PdCu2Cr (#123) by HSE12 → calculated band gap Eg 0.0 eV
GaB2P3 (#156), (0001) biaxial strain, ε∥ = +1.6%, ε⊥ = 0 by HSE → calculated lowest direct bandgap 1.956 eV, strain energy 7.105 meV/atom, average of the two in-plane principal stresses (tension taken as positive) 4.833 GPa
Ga2TiMg (#123) by MS-B86bl → calculated band gap Eg 0.0 eV
BaSiTeO6 (#188) by vdW-DF2 → GH 47.59 GPa, Young's modulus (Voigt–Reuss–Hill average) 122.9 GPa, C11 212.8 GPa, C12 95.31 GPa, C13 45.70 GPa
MnWF6 (R-3) by r²SCAN → softest optical mode frequency at q = 0 (negative if unstable) -113.6 cm⁻¹
GaLiSTe (#9) by MACE-MPA-0+D3(BJ) (machine-learned potential) → B0 39 GPa
PbSi3CGe3 (#38), biaxially strained by +2.25% in the (010) plane by HSE → N(E) within ~0.2 eV of EF 0.218 states/eV per atom, strain energy 6.550 meV/atom, average of the two in-plane principal stresses (tension taken as positive) 2.384 GPa
ordered Mg0.4Cd0.6S0.6Se0.4 (#160), biaxially strained by -1.5% in the (0001) plane by r²SCAN → softest optical mode frequency at q = 0 (negative if unstable) 25.59 cm⁻¹